Si(001)-(2×1):H surface, apart from the reacting sites, reaction SiH2Cl2(g) → SiHCl2* + H* (dissociative adsorption) at the two atoms of one dimer (bare Si and bare Si), slab model with a 2.36 nm² lateral cell by rev-vdW-DF2//r2SCAN+rVV10 (remark: not checked against measurements) -> adsorption energy of the reactant before it reacts (negative values mean binding) -0.33 eV, reaction energy from separated reactants to product -2.28 eV
α-cristobalite SiO2(101) with 4.9 single silanols per nm², etch step (*O)3Si(NH2) + H2O(g) → (*O)2Si(NH2)(OH) + *OH (H2O breaking the Si-O back bond), 1.63 nm² cell by rev-vdW-DF2//r2SCAN+rVV10 (remark: not checked against measurements) -> ΔE_ads prior to reaction (< 0 when bound) -0.53 eV, product energy relative to the separated reactants 0.61 eV, reaction energy at the most favourable site found (product relative to separated reactants) -0.09 eV